## Si on Hf's site near the interface of orthorhombic Hf0.5Zr0.5O2(100) on amorphous SiO2, 4.5 Å into the orthorhombic Hf0.5Zr0.5O2 from interface 1, at a site bonded to 7 O
TASK results
remark: one site in one model; the same calculation in HSE06 missed its lab check
transition level above valence band of orthorhombic Hf0.5Zr0.5O2 (0/-2): 4.76 eV

## V_O + 2F defect close to the orthorhombic Hf0.5Zr0.5O2(100)/amorphous Al2O3 interface, in the amorphous Al2O3, 0.0 Å away from interface 1
r2SCAN meta-GGA results
remark: one site in one model; one charge is only metastable; the glass itself may hold the carrier; the same calculation in HSE06 missed its lab check
transition level above valence band of orthorhombic Hf0.5Zr0.5O2 (0/-1): 4.55 eV
transition level above valence band of orthorhombic Hf0.5Zr0.5O2 (0/-2): 4.52 eV
transition level above valence band of orthorhombic Hf0.5Zr0.5O2 (-1/-2): 4.50 eV